First-principles data

[PBEsol on HSE06 geometries] hexagonal lanthanum oxide, defect pair of Ge at the La position and a vacancy on the La sublattice, charge -1, spin 1/2, about C1 symmetry, nucleus: La with 7 O at 2.35 to 2.69 Å, 2.69 Å from the atom with the most spin (remark: this charge is never the stable one; the isotropic part lacks core polarization): isotropic hyperfine constant a_iso of ¹³⁹La = -10.1 MHz, anisotropic ¹³⁹La hyperfine coupling constant b (A∥ = a + 2b) = -1.09 MHz